r2SCAN gives orthorhombic Hf2NiPt (Amm2, no. 38) a ΔEf of -0.84 eV atom⁻¹.

PBEsol predicts that orthorhombic Ca4SSe3 (Cmmm, no. 65) (-3.6% biaxial strain in (001), no Poisson relaxation) has an E_strained − E_unstrained of 28.59 meV atom⁻¹ and a mean in-plane stress (negative in compression) of -5.640 GPa.

SevenNet-l3i5 (machine-learned potential) predicts that cubic AlCoNbNi (F-43m, no. 216) (under uniaxial strain of +2% in the [111] direction) has a lowest zone-center optical phonon frequency (negative if imaginary) of 73.59 cm-1.

r2SCAN gives tetragonal Cu2Ge4TaTi (P4mm, no. 99) a unit cell dimension a of 3.662 Å, a c of 8.904 Å, a ρ of 8.988 g/cm^3 and an average nearest-neighbour interatomic distance of 2.552 Å.

PBEsol predicts that cubic Ag4PdYb (F-43m, no. 216) has a longitudinal wave velocity of the polycrystalline aggregate of 3.801 km/s, a speed of sound (shear waves, polycrystal) of 1.907 km/s and an elastic-constant Debye temperature TD of 241.2 K.

PBEsol gives Ta2V3Cr (R-3m) (on the lattice of Zr2V3Cr) (remark: without LO-TO splitting) a highest-frequency Γ mode without LO–TO splitting of 340 cm-1.

HSE06 predicts that cubic BiInNi (F-43m, no. 216) has a cell volume per atom of 21.5 A^3/atom.

HSE12s+SOC predicts that hexagonal InN2SiTi4 (P-6m2, no. 187) has a theoretical band gap of 0.00 eV.